optB88-vdW predicts that 1T-NiTe2 (space group P-3m1) has a Ni spin moment of 0.00 Bohr magnetons.